Simulation summary

PBEsol + non-self-consistent spin-orbit coupling on rescaled r2SCAN geometries predicts that a free-standing 1.75 nm thick (0001) film of MoP in P-6m2 (11 atomic layers, both faces P-terminated, 300 K, current along [1-100]) (remark: not checked against measurements) has a G_ball/W (ΔEF = -0.2 eV) of 8.68 G₀/nm, a G_ball/W (ΔEF = -0.1 eV) of 9.57 G₀/nm, a G_ball/W (ΔEF = +0.1 eV) of 14.0 G₀/nm and a G_ball/W (ΔEF = +0.2 eV) of 12.7 G₀/nm.
RPBE on rescaled r2SCAN geometries predicts that a free-standing (100) nanofilm (thickness 1.16 nm) of TaP in I41md, No. 109 ([010] transport, 7 ML slab, 300 K) (remark: not checked against measurements) has a conductance per unit width in the ballistic limit of 3.24 G₀/nm, a ballistic conductance normalised to cross-sectional area of 0.214 ×10¹⁵ S/m², a bulk-normalized ballistic conductance per area of 4.25, a σ/σ_bulk (same constant τ) of 2.58 and a relative contribution of the majority spin channel to the total ballistic conductance of 51 %.
PBEsol on rescaled r2SCAN geometries gives a free-standing 1.18 nm thick (001) film of NbAs in I41md (8 atomic layers, unlike faces with the top one Nb-terminated, 300 K, current along the more conductive in-plane <100> axis) (remark: not checked against measurements) a conductance per unit width in the ballistic limit of 6.17 G₀/nm, a ballistic conductance normalised to cross-sectional area of 0.409 ×10¹⁵ S/m², a bulk-normalized ballistic conductance per area of 7.53, a σ/σ_bulk (same constant τ) of 4.22 and a relative contribution of the majority spin channel to the total ballistic conductance of 53 %.
PBEsol on rescaled r2SCAN geometries predicts that a free-standing 1.26 nm thick (100) film of NiSi2 in Fm-3m (9 atomic layers, both faces Si-terminated, 300 K, current along [001]) (remark: not checked against measurements) has a G_ball/W (ΔEF = -0.2 eV) of 12.3 G₀/nm, a G_ball/W (ΔEF = -0.1 eV) of 12.3 G₀/nm, a G_ball/W (ΔEF = +0.1 eV) of 11.9 G₀/nm and a G_ball/W (ΔEF = +0.2 eV) of 11.6 G₀/nm.
PBEsol + non-self-consistent spin-orbit coupling predicts that a free-standing (110) nanofilm (thickness 3.05 nm) of Pt in Fm-3m, No. 225 ([1-10] transport, 22 ML slab, 300 K) (remark: not checked against measurements) has a conductance per unit width in the ballistic limit of 55.6 G₀/nm, a ballistic conductance normalised to cross-sectional area of 1.41 ×10¹⁵ S/m², a bulk-normalized ballistic conductance per area of 0.803 and a σ/σ_bulk (same constant τ) of 0.627.
RPBE on rescaled PBEsol geometries predicts that a free-standing (110) nanofilm (thickness 0.8 nm) of CoAl in Pm-3m, No. 221 ([1-10] transport, 4 ML slab, 300 K) (remark: not checked against measurements) has a G_ball/W (ΔEF = -0.2 eV) of 7.79 G₀/nm, a G_ball/W (ΔEF = -0.1 eV) of 7.54 G₀/nm, a G_ball/W (ΔEF = +0.1 eV) of 5.15 G₀/nm and a G_ball/W (ΔEF = +0.2 eV) of 6.77 G₀/nm.
DFT-r2SCAN predicts that a free-standing (110) nanofilm (thickness 0.61 nm) of NiAl in Pm-3m, No. 221 (thickness: 3 atomic layers, top-side adsorbate: ordered F at 8.6 atoms/nm², temperature: 300 K, transport direction: [1-10]) (remark: not checked against measurements) has a G_ball/W (ΔEF = -0.2 eV) of 7.15 G₀/nm, a G_ball/W (ΔEF = -0.1 eV) of 7.19 G₀/nm, a G_ball/W (ΔEF = +0.1 eV) of 6.69 G₀/nm and a G_ball/W (ΔEF = +0.2 eV) of 6.52 G₀/nm.
PBEsol + non-self-consistent spin-orbit coupling on rescaled r2SCAN geometries gives a free-standing 0.79 nm thick (001) film of Mo2N in I41/amd (12 atomic layers, 300 K, current along the more conductive in-plane <100> axis) (remark: not checked against measurements) a conductance per unit width in the ballistic limit of 7.01 G₀/nm, a ballistic conductance normalised to cross-sectional area of 0.690 ×10¹⁵ S/m², a bulk-normalized ballistic conductance per area of 0.733 and a σ/σ_bulk (same constant τ) of 0.925.
PBEsol on rescaled r2SCAN geometries predicts that a free-standing 3.06 nm thick (001) film of NiSi in Pnma (44 atomic layers, both faces Si-terminated and cut 0.59 Å above the next Ni layer, 300 K, current along [100]) (remark: not checked against measurements; a slightly lower magnetic state may exist) has a conductance per unit width in the ballistic limit of 21.5 G₀/nm, a ballistic conductance normalised to cross-sectional area of 0.546 ×10¹⁵ S/m², a bulk-normalized ballistic conductance per area of 0.835 and a σ/σ_bulk (same constant τ) of 0.697.
PBEsol + non-self-consistent spin-orbit coupling on rescaled r2SCAN geometries predicts that a free-standing 0.91 nm thick (111) film of Mo in Im-3m (10 atomic layers, 300 K, current along [10-1]) (remark: not checked against measurements) has a conductance per unit width in the ballistic limit of 6.57 G₀/nm, a ballistic conductance normalised to cross-sectional area of 0.564 ×10¹⁵ S/m², a bulk-normalized ballistic conductance per area of 0.461 and a σ/σ_bulk (same constant τ) of 0.174.
DFT-r2SCAN gives a free-standing 0.63 nm thick (110) film of RhAl in Pm-3m (3 atomic layers, with 8 N atoms/nm² adsorbed in an ordered layer on the top face, 300 K, current along [001]) (remark: not checked against measurements; magnetic here, unlike the bulk, perhaps spuriously; functionals differ widely on its moments; the adsorbed layer is unstable against desorbing as molecules) a G_ball/W (ΔEF = -0.2 eV) of 6.77 G₀/nm, a G_ball/W (ΔEF = -0.1 eV) of 6.28 G₀/nm, a G_ball/W (ΔEF = +0.1 eV) of 5.92 G₀/nm and a G_ball/W (ΔEF = +0.2 eV) of 5.66 G₀/nm.
PBEsol on rescaled r2SCAN geometries gives a free-standing (0001) nanofilm (thickness 1.71 nm) of Ru in P63/mmc, No. 194 ([1-100] transport, 8 ML slab, 300 K) (remark: not checked against measurements) a conductance per unit width in the ballistic limit of 33.4 G₀/nm, a ballistic conductance normalised to cross-sectional area of 1.53 ×10¹⁵ S/m², a bulk-normalized ballistic conductance per area of 1.08 and a σ/σ_bulk (same constant τ) of 0.905.
DFT-r2SCAN gives a free-standing 0.75 nm thick (100) film of RuAl in Pm-3m (5 atomic layers, both faces Al-terminated, with 5.6 F atoms/nm² adsorbed in an ordered layer on the top face, 300 K, current along [011]) (remark: not checked against measurements) a G_ball/W (ΔEF = -0.2 eV) of 8.05 G₀/nm, a G_ball/W (ΔEF = -0.1 eV) of 7.36 G₀/nm, a G_ball/W (ΔEF = +0.1 eV) of 5.21 G₀/nm and a G_ball/W (ΔEF = +0.2 eV) of 5.30 G₀/nm.
DFT-r2SCAN predicts that a free-standing (100) nanofilm (thickness 0.72 nm) of Cu in Fm-3m, No. 225 (thickness: 4 atomic layers, top-side adsorbate: ordered N at 7.8 atoms/nm², temperature: 300 K, transport direction: [001]) (remark: not checked against measurements; the adsorbed layer is unstable against desorbing as molecules) has a conductance per unit width in the ballistic limit of 5.15 G₀/nm, a ballistic conductance normalised to cross-sectional area of 0.558 ×10¹⁵ S/m², a bulk-normalized ballistic conductance per area of 0.504, a σ/σ_bulk (same constant τ) of 0.330 and a fraction of the adsorbate-free film's ballistic conductance along the same lattice direction of 0.498.
RPBE on rescaled r2SCAN geometries gives a free-standing (100) nanofilm (thickness 0.44 nm) of RuSi in Pm-3m, No. 221 (conduction along [011] at 300 K, 3 layers of atoms, each face ending in silicon) (remark: not checked against measurements) a G_ball/W (ΔEF = -0.2 eV) of 4.86 G₀/nm, a G_ball/W (ΔEF = -0.1 eV) of 4.88 G₀/nm, a G_ball/W (ΔEF = +0.1 eV) of 5.61 G₀/nm and a G_ball/W (ΔEF = +0.2 eV) of 5.47 G₀/nm.
PBEsol on rescaled r2SCAN geometries predicts that a free-standing 0.71 nm thick (111) film of Al3Sc in Pm-3m (3 atomic layers, with 3.5 Cl atoms/nm² adsorbed in an ordered layer on the top face, 300 K, current along [10-1]) (remark: not checked against measurements) has a conductance per unit width in the ballistic limit of 2.77 G₀/nm, a ballistic conductance normalised to cross-sectional area of 0.304 ×10¹⁵ S/m², a bulk-normalized ballistic conductance per area of 0.528, a σ/σ_bulk (same constant τ) of 0.249 and a fraction of the adsorbate-free film's ballistic conductance along the same lattice direction of 0.917.
DFT-PBEsol gives a free-standing (0001) nanofilm (thickness 0.2 nm) of Co in P63/mmc, No. 194 (1 ML, T = 300 K, I ∥ [1-100]) (remark: not checked against measurements) a conductance per unit width in the ballistic limit of 7.95 G₀/nm, a ballistic conductance normalised to cross-sectional area of 3.11 ×10¹⁵ S/m², a bulk-normalized ballistic conductance per area of 2.86, a σ/σ_bulk (same constant τ) of 3.34 and a relative contribution of the majority spin channel to the total ballistic conductance of 20 %.
DFT-r2SCAN predicts that a free-standing 0.64 nm thick (100) film of TiN in Fm-3m (3 atomic layers, with 5.6 F atoms/nm² adsorbed in an ordered layer on the top face, 300 K, current along [011]) (remark: not checked against measurements) has a conductance per unit width in the ballistic limit of 7.51 G₀/nm, a ballistic conductance normalised to cross-sectional area of 0.916 ×10¹⁵ S/m², a bulk-normalized ballistic conductance per area of 0.729, a σ/σ_bulk (same constant τ) of 0.634 and a fraction of the adsorbate-free film's ballistic conductance along the same lattice direction of 0.777.
RPBE on rescaled r2SCAN geometries gives a free-standing (110) nanofilm (thickness 0.71 nm) of CuAl2 in I4/mcm, No. 140 ([1-1-1] transport at 300 K, 7 atomic layers, two Al-terminated surfaces with an as-cut outer Al–Cu interlayer distance of 0.77 Å) (remark: not checked against measurements) a conductance per unit width in the ballistic limit of 10.0 G₀/nm, a ballistic conductance normalised to cross-sectional area of 1.08 ×10¹⁵ S/m², a bulk-normalized ballistic conductance per area of 1.11 and a σ/σ_bulk (same constant τ) of 0.977.
DFT-r2SCAN gives a free-standing (100) nanofilm (thickness 0.73 nm) of PtAl in P213, No. 198 (at 300 K, transport along the less conducting in-plane <100> axis, 6 atomic layers thick, two Al/Pt surfaces each cut 0.92 Å above the adjacent Al/Pt layer) (remark: not checked against measurements) a conductance per unit width in the ballistic limit of 4.39 G₀/nm, a ballistic conductance normalised to cross-sectional area of 0.465 ×10¹⁵ S/m², a bulk-normalized ballistic conductance per area of 2.30 and a σ/σ_bulk (same constant τ) of 2.00.
RPBE on rescaled r2SCAN geometries predicts that a free-standing (100) nanofilm (thickness 1.14 nm) of Rh in Fm-3m, No. 225 (thickness: 6 atomic layers, top-side adsorbate: ordered H at 6.9 atoms/nm², temperature: 300 K, transport direction: [011]) (remark: not checked against measurements) has a G_ball/W (ΔEF = -0.2 eV) of 20.9 G₀/nm, a G_ball/W (ΔEF = -0.1 eV) of 20.3 G₀/nm, a G_ball/W (ΔEF = +0.1 eV) of 20.0 G₀/nm and a G_ball/W (ΔEF = +0.2 eV) of 21.9 G₀/nm.
DFT-r2SCAN gives a free-standing (111) nanofilm (thickness 1.23 nm) of CoSi2 in Fm-3m, No. 225 (12 atomic layers, Si termination top and bottom, bulk-truncated d12(Si–Co) = 0.77 Å, ordered N adatoms (8.2 nm⁻²) on the top face only, 300 K, I ∥ [10-1]) (remark: not checked against measurements; the adsorbed layer is unstable against desorbing as molecules) a conductance per unit width in the ballistic limit of 11.0 G₀/nm, a ballistic conductance normalised to cross-sectional area of 0.697 ×10¹⁵ S/m², a bulk-normalized ballistic conductance per area of 0.872, a σ/σ_bulk (same constant τ) of 0.568 and a fraction of the adsorbate-free film's ballistic conductance along the same lattice direction of 0.814.
PBEsol on rescaled r2SCAN geometries gives a free-standing (001) nanofilm (thickness 1.83 nm) of TiAl in P4/mmm, No. 123 (indices of the four-atom cell, 9 atomic layers, both faces Al-terminated, 300 K, current along [100]) (remark: not checked against measurements) a G_ball/W (ΔEF = -0.2 eV) of 17.6 G₀/nm, a G_ball/W (ΔEF = -0.1 eV) of 17.9 G₀/nm, a G_ball/W (ΔEF = +0.1 eV) of 13.9 G₀/nm and a G_ball/W (ΔEF = +0.2 eV) of 12.3 G₀/nm.
PBEsol on rescaled r2SCAN geometries gives a free-standing 0.68 nm thick (110) film of MoSi2 in I4/mmm (3 atomic layers, with 5.6 H atoms/nm² adsorbed in an ordered layer on the top face, 300 K, current along [1-10]) (remark: not checked against measurements) a G_ball/W (ΔEF = -0.2 eV) of 4.93 G₀/nm, a G_ball/W (ΔEF = -0.1 eV) of 3.63 G₀/nm, a G_ball/W (ΔEF = +0.1 eV) of 4.04 G₀/nm and a G_ball/W (ΔEF = +0.2 eV) of 4.90 G₀/nm.